First-principles data

Ba2VO4 (space group Pnma, No. 62) by r2SCAN+U -> hole mass along the a-axis 15 m0, mh* along b 17 m0, m*h,∥c 21 m0
RbSbB2O6 (space group Cc, No. 9) by DFT-r2SCAN -> second-order elastic constant C46 30.8 GPa
YNi6Si6 (space group P-4b2, No. 117) by DFT-r2SCAN -> average net Bader charge per Y atom 1.78 e, average net Bader charge per Ni atom -0.55 e, average net Bader charge per Si atom 0.26 e
V4SiC2S (space group P-6m2, No. 187) by DFT-r2SCAN -> interband imaginary permittivity ε″ at 0.5 eV 70, interband imaginary permittivity ε″ at 0.75 eV 43, interband imaginary permittivity ε″ at 1 eV 53, interband imaginary permittivity ε″ at 1.25 eV 45, interband imaginary permittivity ε″ at 1.5 eV 25, interband imaginary permittivity ε″ at 2 eV 18
CaReO4Cl (space group C2/m) by r2SCAN with spin–orbit coupling -> valence-band spin-splitting energy 0.00 meV, k-linear spin-splitting coefficient of the valence band 0.00 eV Å, conduction-band spin splitting 0.00 meV, conduction band spin splitting parameter αc 0.00 eV Å
K2SeBr4 (space group I4/mmm, No. 139) by r2SCAN+rVV10 -> valence-band separation Ev1 − Ev2 0.77 eV
Sc4IrCu3 (space group R-3m, No. 166), 193Ir Mössbauer resonance by DFT-r2SCAN -> iridium isomer shift referenced to metallic iridium 2.14 mm/s
La3Ga3Al (space group C2/m, No. 12) by DFT-r2SCAN -> DOS(EF) 0.57 per eV per atom
PdRhSe4 (space group P2/m, No. 10) by r2SCAN+rVV10 -> Pd 4d contribution to N(EF) in states per eV per Pd atom 0.14, Rh 4d contribution to N(EF) in states per eV per Rh atom 0.29, Se 4p contribution to N(EF) in states per eV per Se atom 0.27
CaCuF6 (space group C2/m, No. 12) by DFT-HSE06 -> max abs(m) in Cu atomic spheres 0.57 μB, max abs(m) in F atomic spheres 0.12 μB
BaAgMgCl6 (space group C2, No. 5) by DFT-HSE06 -> computed direct gap Eg^dir 1.67 eV
Li2HPO3·H2O (space group P21/c) by r2SCAN+rVV10 -> bulk modulus B0 35 GPa
LiMgPb2 (space group P4/mmm, No. 123) by DFT-r2SCAN -> average Bader volume per Li atom 4.2 Å³, average Bader volume per Mg atom 8.3 Å³, average Bader volume per Pb atom 41.9 Å³
Nb6VPd (space group I4/mmm, No. 139) by DFT-r2SCAN -> plasma frequency 3.89 eV, √⟨v_F²⟩ 3.39 ×10⁵ m/s, figure of merit ρ0λ 12.1 ×10⁻¹⁶ Ω m², ωp,min 3.08 eV, largest intraband plasma frequency 4.23 eV, ρλ product along the best axis 10.3 ×10⁻¹⁶ Ω m²
BaTl2 (space group P63/mmc, No. 194) by DFT-r2SCAN -> volume-normalized absorption cross section of a small nanosphere in water (400–700 nm) 19 μm²/μm³, volume-normalized absorption cross section of a small nanosphere in water (700–1350 nm) 2.9 μm²/μm³
TbMnSi (space group P4/nmm, No. 129) by DFT-r2SCAN -> shear modulus 64.2 GPa, E-modulus 154 GPa, Poisson ratio 0.20, crystal density 6.91 g/cc, modulus of hydrostatic compression 85.9 GPa, universal anisotropy index (5G_V/GR + KV/KR − 6) 0.11